With rev-vdW-DF2, we obtain for the reaction RuCp(CO)2* → RuCp(CO)* + CO* on Ru(10-15) a d_TS(Ru-C), breaking bond of 2.31 angstrom, a TS imaginary mode frequency with a frozen slab (absolute value) of 167 cm⁻¹, a net Bader charge on the adsorbate in the activated complex of -0.94 e and a ZPE correction to the forward barrier of -0.02 eV.

Calculations on the reaction RuCl(CO)* → RuCl* + CO* on Al-terminated RuAl(100) with rev-vdW-DF2 yield a d_TS(Ru-C), breaking bond of 2.83 angstrom, a TS imaginary mode frequency with a frozen slab (absolute value) of 118 cm⁻¹, a net Bader charge on the adsorbate in the activated complex of -2.88 e and a ZPE correction to the forward barrier of -0.03 eV.